Compound; Case; Functional; Remark; O 1s XPS binding energy shift (initial-state approximation) referenced to the mean of all O sites in the defect-free film [eV]; Initial-state contribution to the O 1s binding energy shift, referenced to the same atom with no defect present [eV]
amorphous GaZnO_x (Ga/Zn = 1/5); "O atom (bonded to 1 Ga and 2 Zn; 2.91 Å from the defect) at an O vacancy holding one H (charge +1; as H on metal; the missing O was bonded to 1 Ga and 3 Zn; nearest metals Ga at 1.8 Å, Zn at 2.0 Å, Zn at 2.5 Å, Zn at 2.7 Å and Ga at 3.2 Å)"; DFT-r2SCAN; "not checked against measurements; a learned potential made the glass; without the cell's charged background, about 0.2 eV higher per unit of positive charge; with the core hole its sign may differ"; 0.22; 0.15
amorphous Ga-Zn oxide (Ga:Zn = 5:1); "O atom (bonded to 2 Ga; 3.99 Å from the defect) at an O vacancy (charge 0; the missing O was bonded to 3 Ga; nearest metals Ga at 1.5 Å, Ga at 1.5 Å, Ga at 2.0 Å, Ga at 3.2 Å and Zn at 3.3 Å)"; DFT-r2SCAN; "not checked against measurements; a learned potential made the glass; with the core hole its sign may differ"; -0.73; -0.15
amorphous 1:1:4 indium-gallium-zinc oxide; "O atom (bonded to 4 Zn; 2.74 Å from the defect) at an O vacancy with one H 2.9 Å away (charge -1; as H on metal; the missing O was bonded to 4 Zn; the metals nearest to the vacant site are Zn at 1.1 Å, Zn at 1.6 Å, Zn at 2.2 Å, Zn at 3.2 Å and Zn at 3.3 Å)"; DFT-r2SCAN; "not checked against measurements; a learned potential made the glass; metals trap two of the electrons, and in HSE06 such forms are almost never as stable as charge +1; includes a lasting rearrangement of the glass; without the cell's charged background, about 0.2 eV higher per unit of positive charge; with the core hole its sign may differ"; -0.17; 0.04
amorphous GaZnO_x (Ga/Zn = 2/1); "O atom (bonded to 3 Ga; 2.71 Å from the defect) at an O vacancy with one H 2.2 Å away (charge -1; as H on metal; the missing O was bonded to 2 Ga and 1 Zn; the metals nearest to the vacant site are Ga at 1.2 Å, Zn at 1.9 Å, Ga at 2.4 Å, Ga at 2.7 Å and Zn at 3.1 Å)"; DFT-r2SCAN; "not checked against measurements; a learned potential made the glass; metals trap two of the electrons; without the cell's charged background, about 0.2 eV higher per unit of positive charge; with the core hole its sign may differ"; 0.81; 0.36
amorphous InGaO_x (In/Ga = 1/2); "O atom (bonded to 3 Ga; 2.68 Å from the defect) at an O vacancy (charge 0; the missing O was bonded to 1 In and 2 Ga; nearest metals In at 1.6 Å, Ga at 1.7 Å, Ga at 2.4 Å, Ga at 3.2 Å and Ga at 3.7 Å)"; DFT-r2SCAN; "not checked against measurements; a learned potential made the glass; with the core hole its sign may differ"; 0.25; -0.15
amorphous InGaO_x (In/Ga = 1/5); "O atom (bonded to 1 In and 2 Ga; 3.61 Å from the defect) at an O vacancy (charge +2; the missing O was bonded to 1 In and 2 Ga; nearest metals Ga at 2.5 Å, In at 2.7 Å, In at 3.4 Å, Ga at 3.6 Å and Ga at 3.7 Å)"; DFT-r2SCAN; "not checked against measurements; a learned potential made the glass; includes a lasting rearrangement of the glass; without the cell's charged background, about 0.2 eV higher per unit of positive charge; with the core hole its sign may differ"; 0.35; 0.14
amorphous In2O3 (a-In2O3); "O atom (bonded to 4 In; 3.91 Å from the defect) at interstitial H (charge +1; as a hydroxyl; nearest metals In at 2.5 Å, In at 2.6 Å, In at 2.7 Å, In at 2.8 Å and In at 2.9 Å)"; DFT-r2SCAN; "not checked against measurements; a learned potential made the glass; without the cell's charged background, about 0.2 eV higher per unit of positive charge; with the core hole its sign may differ"; 0.31; 0.36
amorphous InZnO_x (In/Zn = 1/2); "O atom (bonded to 1 In and 3 Zn; 3.86 Å from the defect) at an O vacancy holding two H (charge +2; as one H on metal and a hydroxyl; the missing O was bonded to 1 In and 3 Zn; nearest metals Zn at 1.7 Å, In at 1.9 Å, Zn at 2.2 Å, Zn at 2.7 Å and In at 3.3 Å)"; DFT-r2SCAN; "not checked against measurements; a learned potential made the glass; without the cell's charged background, about 0.2 eV higher per unit of positive charge; with the core hole its sign may differ"; -0.07; 0.09
amorphous 10:1:1 indium-gallium-zinc oxide; "O atom (bonded to 4 In; 3.42 Å from the defect) at interstitial H (charge -1; as a hydroxyl; nearest metals In at 2.5 Å, In at 2.7 Å, In at 2.8 Å, Ga at 2.8 Å and Ga at 2.9 Å)"; DFT-r2SCAN; "not checked against measurements; a learned potential made the glass; it may ionize in a larger cell; metals trap two of the electrons, and in HSE06 such forms are almost never as stable as charge +1; without the cell's charged background, about 0.2 eV higher per unit of positive charge; with the core hole its sign may differ"; -0.03; 0.03
amorphous Ga2O3 (a-Ga2O3); "O atom (bonded to 3 Ga; 2.41 Å from the defect) at interstitial H (charge -1; as H on metal; nearest metals Ga at 1.6 Å, Ga at 2.0 Å, Ga at 2.7 Å, Ga at 2.9 Å and Ga at 2.9 Å)"; DFT-r2SCAN; "not checked against measurements; a learned potential made the glass; usually not the lowest form at this charge; without the cell's charged background, about 0.2 eV higher per unit of positive charge; with the core hole its sign may differ"; -0.26; -0.45
amorphous 5:1:3 indium-gallium-zinc oxide; "O atom (bonded to 2 In and 1 Zn; to 3 In and 1 Zn without the defect; 2.40 Å from the defect) at interstitial H (charge -1; as a hydroxyl; nearest metals In at 2.3 Å, Zn at 2.5 Å, In at 2.5 Å, In at 2.7 Å and Zn at 3.0 Å)"; DFT-r2SCAN; "not checked against measurements; a learned potential made the glass; metals trap two of the electrons, and in HSE06 such forms are almost never as stable as charge +1; includes a lasting rearrangement of the glass; without the cell's charged background, about 0.2 eV higher per unit of positive charge; with the core hole its sign may differ"; -0.27; -0.64
amorphous GaZnO_x (Ga/Zn = 1/1); "O atom (bonded to 1 Ga and 2 Zn; 3.43 Å from the defect) at interstitial H (charge +1; as a hydroxyl; nearest metals Zn at 2.3 Å, Ga at 2.6 Å, Ga at 2.6 Å, Zn at 2.6 Å and Zn at 2.7 Å)"; DFT-r2SCAN; "not checked against measurements; a learned potential made the glass; without the cell's charged background, about 0.2 eV higher per unit of positive charge; with the core hole its sign may differ"; -0.07; 0.03
amorphous 1:1:2 indium-gallium-zinc oxide; "O atom (bonded to 1 Ga and 2 Zn; 3.14 Å from the defect) at an O vacancy with one H 2.1 Å away (charge -1; as H on metal; the missing O was bonded to 1 Ga and 3 Zn; the metals nearest to the vacant site are Ga at 1.5 Å, Zn at 1.7 Å, Zn at 1.8 Å, Zn at 2.0 Å and Zn at 3.3 Å)"; DFT-r2SCAN; "not checked against measurements; a learned potential made the glass; it may ionize in a larger cell; metals trap two of the electrons, and in HSE06 such forms are almost never as stable as charge +1; without the cell's charged background, about 0.2 eV higher per unit of positive charge; with the core hole its sign may differ"; -0.47; -0.01
amorphous InGaZnO4 with a low mass density of 4.75 g cm⁻³; "O atom (bonded to 3 In and 1 Zn; to 1 In, 1 Ga and 1 Zn without the defect; 3.32 Å from the defect) at interstitial H (charge -1; as a hydroxyl; nearest metals Zn at 2.6 Å, Zn at 2.7 Å, In at 3.0 Å, Ga at 3.5 Å and In at 3.8 Å)"; DFT-r2SCAN; "not checked against measurements; a learned potential made the glass; the structure isn't a minimum in HSE06; metals trap two of the electrons, and in HSE06 such forms are almost never as stable as charge +1; includes a lasting rearrangement of the glass; without the cell's charged background, about 0.2 eV higher per unit of positive charge; with the core hole its sign may differ"; -0.04; -0.11
amorphous InZnO_x (In/Zn = 5/1); "O atom (bonded to 3 In and 1 Zn; 3.69 Å from the defect) at an O vacancy (charge 0; the missing O was bonded to 3 In; nearest metals In at 1.5 Å, In at 1.9 Å, In at 2.7 Å, In at 2.8 Å and Zn at 2.9 Å)"; DFT-r2SCAN; "not checked against measurements; a learned potential made the glass; with the core hole its sign may differ"; 0.52; -0.07
amorphous In-Ga-Zn oxide (In:Ga:Zn = 2:3:1); "O atom (bonded to 3 Ga; 3.39 Å from the defect) at an O vacancy (charge 0; the missing O was bonded to 1 In, 1 Ga and 1 Zn; nearest metals In at 1.8 Å, Ga at 2.0 Å, Zn at 2.2 Å, In at 3.3 Å and In at 3.5 Å)"; DFT-r2SCAN; "not checked against measurements; a learned potential made the glass; includes a lasting rearrangement of the glass; with the core hole its sign may differ"; 0.41; -0.12
amorphous 5:1:6 indium-gallium-zinc oxide; "O atom (bonded to 2 In and 2 Zn; 3.03 Å from the defect) at an O vacancy with one H 3.7 Å away (charge -1; as H on metal; the missing O was bonded to 2 In and 2 Zn; the metals nearest to the vacant site are Zn at 1.8 Å, In at 2.0 Å, Zn at 2.3 Å, In at 2.7 Å and In at 3.4 Å)"; DFT-r2SCAN; "not checked against measurements; a learned potential made the glass; it may ionize in a larger cell; metals trap two of the electrons, and in HSE06 such forms are almost never as stable as charge +1; without the cell's charged background, about 0.2 eV higher per unit of positive charge; with the core hole its sign may differ"; 0.26; -0.06
amorphous 3:2:1 indium-gallium-zinc oxide; "O atom (bonded to 2 In and 2 Ga; 2.69 Å from the defect) at an O vacancy (charge 0; the missing O was bonded to 2 In and 2 Ga; nearest metals Ga at 1.7 Å, Ga at 1.8 Å, In at 2.0 Å, In at 2.4 Å and In at 3.5 Å)"; DFT-r2SCAN; "not checked against measurements; a learned potential made the glass; includes a lasting rearrangement of the glass; with the core hole its sign may differ"; 0.43; 0.08
amorphous InZnO_x (In/Zn = 1/1); "O atom (bonded to 4 Zn; 3.41 Å from the defect) at interstitial H (charge -1; as a hydroxyl; nearest metals Zn at 2.4 Å, Zn at 2.5 Å, Zn at 2.6 Å, Zn at 2.8 Å and In at 3.3 Å)"; DFT-r2SCAN; "not checked against measurements; a learned potential made the glass; it may ionize in a larger cell; metals trap two of the electrons, and in HSE06 such forms are almost never as stable as charge +1; without the cell's charged background, about 0.2 eV higher per unit of positive charge; with the core hole its sign may differ"; -0.28; -0.27
amorphous 3:1:1 indium-gallium-zinc oxide; "O atom (neighbours Ga at 1.81 Å (which has 4 O), Zn at 1.99 Å (4 O), In at 2.17 Å (5 O); 2.47 Å from the defect) at an O vacancy (charge +2; the missing O was bonded to 2 In, 1 Ga and 1 Zn; nearest metals Zn at 2.3 Å, In at 2.5 Å, In at 2.7 Å, Ga at 2.9 Å and In at 3.1 Å)"; DFT-r2SCAN; "not checked against measurements; a learned potential made the glass; without the cell's charged background, about 0.2 eV higher per unit of positive charge; with the core hole its sign may differ"; 0.26; 0.43
amorphous GaZnO_x (Ga/Zn = 1/2); "O atom (bonded to 1 Ga and 3 Zn; to 1 Ga and 2 Zn without the defect; 3.48 Å from the defect) at an O vacancy holding one H (charge -1; as H on metal; the missing O was bonded to 3 Ga; nearest metals Ga at 1.5 Å, Ga at 1.9 Å, Ga at 2.0 Å, Zn at 2.5 Å and Zn at 3.4 Å)"; DFT-r2SCAN; "not checked against measurements; a learned potential made the glass; it may ionize in a larger cell; metals trap two of the electrons, and in HSE06 such forms are almost never as stable as charge +1; without the cell's charged background, about 0.2 eV higher per unit of positive charge; with the core hole its sign may differ"; -0.13; 0.30
amorphous 1:2:1 indium-gallium-zinc oxide; "O atom (bonded to 1 In and 2 Ga; 3.57 Å from the defect) at an O vacancy (charge +2; the missing O was bonded to 1 In, 1 Ga and 1 Zn; nearest metals Zn at 2.4 Å, Ga at 2.8 Å, In at 2.9 Å, Ga at 3.1 Å and Ga at 3.2 Å)"; DFT-r2SCAN; "not checked against measurements; a learned potential made the glass; without the cell's charged background, about 0.2 eV higher per unit of positive charge; with the core hole its sign may differ"; 0.03; 0.02
amorphous 1:3:6 indium-gallium-zinc oxide; "O atom (bonded to 1 Ga and 3 Zn; 3.27 Å from the defect) at an O vacancy holding two H (charge +2; as one H on metal and a hydroxyl; the missing O was bonded to 4 Zn; nearest metals Zn at 1.8 Å, Zn at 2.1 Å, Zn at 2.7 Å, Zn at 2.9 Å and Ga at 3.5 Å)"; DFT-r2SCAN; "not checked against measurements; a learned potential made the glass; without the cell's charged background, about 0.2 eV higher per unit of positive charge; with the core hole its sign may differ"; -0.20; 0.30
amorphous 1:3:2 indium-gallium-zinc oxide; "O atom (bonded to 3 Ga; 2.83 Å from the defect) at an O vacancy holding one H (charge -1; as H on metal; the missing O was bonded to 2 Ga and 1 Zn; nearest metals Ga at 1.5 Å, Ga at 1.7 Å, Zn at 2.3 Å, Ga at 3.2 Å and Ga at 3.3 Å)"; DFT-r2SCAN; "not checked against measurements; a learned potential made the glass; metals trap two of the electrons, and in HSE06 such forms are almost never as stable as charge +1; without the cell's charged background, about 0.2 eV higher per unit of positive charge; with the core hole its sign may differ"; 0.51; -0.04